According to PET-OMat-S (machine-learned potential), TaSi$_{2}$ (I4/mmm, #139) (remark: without LO-TO splitting) has a highest zone-center phonon frequency of 341 cm-1.

At the PET-OMAD-S (machine-learned potential) level, PbCdS$_{2}$ (P3m1, #156) shows a volume of 29.2 Å³/atom.

According to DFT (r2SCAN), Sn3Si (P-4m2) has a volume of 31.1 Å³/atom.

At the DFT (PBE) level, Mg₃SSeTe (P3m1, no. 156) shows an elastic constant C13 of 27.68 GPa, an elastic constant C33 of 76.17 GPa, an elastic constant C44 of 12.97 GPa, a Poisson's ratio (Hill average) of 0.337, a longitudinal speed of sound in a polycrystal of 4.541 km/s and a transverse speed of sound in a polycrystal of 2.252 km/s.

At the DFT (PBEsol) level, Ga$_{3}$AlP$_{3}$As (Amm2, #38) shows a calculated smallest direct gap of 1.202 eV.

At the DFT-LDA level, CoPt$_{2}$Ni (Cmmm, #65) (remark: not the ground state) shows a net magnetic moment of 0.00 μB/atom.

At the DFT (PBEsol) level, rock-salt HfC (ε$_{biax}$ = +1% in the (001) plane) shows a density of states within about 0.2 eV of the Fermi level of 0.144 states/eV per atom, an energy relative to the unstrained cell of 4.450 meV/atom and a mean in-plane stress, positive in tension of 5.776 GPa.

At the DFT (PBE) level, CsKFe4As4 (Cmmm) (-2.25% uniaxial strain along [100]) shows a longest distance from Fe to its first shell of neighbours of 2.344 Å and a mean transverse strain of 0.621 %.

According to DFT (r2SCAN), TaTi$_{3}$Si$_{4}$ (Pmmm, #47) has a formation energy of -0.45 eV/atom.

According to DFT-LDA, wurtzite AlP (P6$_{3}$mc, #186) (ε$_{biax}$ = -2.4% in the (11$\bar{2}$0) plane) (remark: without LO-TO splitting) has a highest zone-center phonon frequency of 454 cm-1.

At the DFT (r2SCAN) level, NaLaHfTiO$_{6}$ (F$\bar{4}$3m, #216) shows a formation energy of -3.43 eV/atom.

At the DFT (PBE) level, MgZn2O3 (Imm2) shows a lattice constant a of 3.278 Å, a lattice constant b of 9.798 Å, a lattice constant c of 4.598 Å, a density of 4.566 g/cm³, a mean distance to the nearest neighbour of 1.991 Å and a shortest distance from O to its first shell of neighbours of 1.980 Å.